Compound & Case & Theory & Remark & Cross section at the 1st of 3 maxima in the O K-edge NEXAFS spectrum [Mb] & Cross section at the 2nd of 3 maxima in the O K-edge NEXAFS [Mb] & σ$_{peak}$ (O K-edge XAS, peak 3 of 3) [Mb] \\
\hline
amorphous-phase InGaZnO$_{4}$ & O atom (neighbours Zn at 1.85 Å (which has 4 O), In at 2.01 Å (5 O), In at 2.08 Å (5 O)), defect-free quenched configuration #4, spectral broadening 1 eV, measured ZnO peak used as the energy calibration standard & LAK with a full core hole on r²SCAN geometries & not checked against measurements; a learned potential made the glass & 0.96 & 0.63 & 0.50 \\